DFT results

Q: What does DFT (r2SCAN) give for the (0001) Sr$_{3}$(BO$_{3}$)P surface (space group P6$_{3}$/mmc, No. 194) (top layer half a plane of P, then Sr)?
A: The surface energy σ is 1.17 J/m².

Q: What does r2SCAN+rVV10 give for the (0 1 1) Sb$_{2}$Te$_{2}$S surface (space group Pnma, No. 62) (top layer Te, then Sb)?
A: The surface energy σ is 0.30 J/m².

Task: estimate the r2SCAN+rVV10 result for the (1 0 0) beta-SeO$_{2}$ surface (top layer half a plane of SeO, then O).
Answer: surface energy σ 0.44 J/m²

Q: What does DFT (r2SCAN) give for the (0 0 1) ZrFe$_{4}$P$_{2}$ surface (space group P4$_{2}$/mnm, No. 136) (top layer ZrFe$_{4}$P$_{2}$, then ZrFe$_{4}$P$_{2}$)?
A: The surface energy σ is 2.10 J/m².

Task: estimate the DFT (r2SCAN) result for the (0 0 1) Fe$_{2}$AuAl$_{3}$ surface (space group P4/mmm, No. 123) (top layer half a plane of Au, then Al).
Answer: surface energy σ 1.15 J/m²

Q: What does DFT (r2SCAN) give for the (1 0 0) La$_{3}$SbO$_{3}$ surface (space group C2/m, No. 12) (top layer O, then La$_{2}$Sb)?
A: The surface energy σ is 0.63 J/m².

Q: What does r2SCAN+rVV10 give for the (0 1 0) GeO surface (space group Pca2$_{1}$, No. 29) (top layer Ge, then O)?
A: The surface energy σ is 0.19 J/m².

Task: estimate the DFT (r2SCAN) result for the (1 0 0) MgCu2-type CaAl$_{2}$ surface (top layer half a plane of Al, then Ca).
Answer: surface energy σ 1.04 J/m²

Task: estimate the DFT (r2SCAN) result for the (1 0 0) In$_{4}$GeS$_{4}$ surface (space group Pa$\bar{3}$, No. 205) (top layer S, then 2 In).
Answer: surface energy σ 0.64 J/m²

Q: What does DFT (r2SCAN) give for the (1 0 0) MnFeGe surface (space group Pmmn, No. 59) (top layer half a plane of MnFeGe, then MnFeGe)?
A: The surface energy σ is 1.50 J/m².

Task: estimate the DFT (r2SCAN) result for the (1 1 0) VMnAs surface (space group P4/nmm, No. 129) (top layer half a plane of V, then MnAs).
Answer: surface energy σ 1.45 J/m²

Q: What does r2SCAN+rVV10 give for the (0 2 1) CoC$_{4}$N$_{2}$H$_{4}$Cl$_{2}$ surface (space group Cmmm, No. 65) (top layer 0.5 Cl (out of C$_{2}$Cl), then 2 H, C$_{2}$Cl$_{0.5}$ (out of C$_{2}$Cl) and CoN$_{2}$)?
A: The surface energy σ is 0.31 J/m².

Q: What does DFT (r2SCAN) give for the (1 1 0) Ca$_{3}$CrN$_{3}$ surface (space group Cmcm, No. 63) (top layer Ca, then N and Ca)?
A: The surface energy σ is 1.40 J/m².

Task: estimate the DFT (r2SCAN) result for the (1 0 0) MnFeSi$_{2}$ surface (space group P2$_{1}$, No. 4) (top layer FeSi, then Si).
Answer: surface energy σ 1.94 J/m²

Task: estimate the DFT (r2SCAN) result for the (101) surface of tau-MnAl (space group P4/mmm) (ending in MnAl over MnAl).
Answer: surface energy σ 1.61 J/m²

Task: estimate the DFT (r2SCAN) result for the (1 0 1) anti-K2NiF4-type Ca$_{4}$P$_{2}$O surface (top layer half a plane of CaO, then Ca).
Answer: surface energy σ 0.81 J/m²

Q: What does DFT (r2SCAN) give for the (011) surface of Sc3HfCo4 (space group Pmmm) (ending in half a plane of ScCo over ScCo and HfCo)?
A: The surface energy σ is 2.26 J/m².

Task: estimate the DFT (r2SCAN) result for the (0001) In$_{6}$IrO$_{12}$ surface (space group R$\bar{3}$, No. 148) (top layer 3 O, then 3 O and 3 In).
Answer: surface energy σ 0.79 J/m²

Q: What does r2SCAN+rVV10 give for the (710) surface of CsCu2Sc3Te6 (space group C2/m) (ending in CuTe over CsSc3Te4)?
A: The surface energy σ is 0.64 J/m².

Task: estimate the DFT (r2SCAN) result for the (010) surface of thenardite (Na2SO4) (space group Fddd) (ending in 2 O over Na).
Answer: surface energy σ 0.49 J/m²

Task: estimate the DFT (r2SCAN) result for the (10$\bar{1}$1) CoNi$_{4}$ surface (space group R$\bar{3}$m, No. 166) (top layer Ni, then Ni and Co).
Answer: surface energy σ 2.56 J/m²

Task: estimate the DFT (r2SCAN) result for the (1 1 0) TiTa$_{3}$C$_{4}$ surface (space group Pm$\bar{3}$m, No. 221) (top layer half a plane of Ta$_{2}$C$_{2}$, then TiTaC$_{2}$).
Answer: surface energy σ 2.59 J/m²

Task: estimate the DFT (r2SCAN) result for the (0 1 0) TiCuIn surface (space group Cmcm, No. 63) (top layer TiIn, then Cu).
Answer: surface energy σ 1.32 J/m²

Q: What does DFT (r2SCAN) give for the (001) surface of C49 TiSi2 (space group Cmcm) (ending in half a plane of TiSi2 over TiSi2)?
A: The surface energy σ is 1.75 J/m².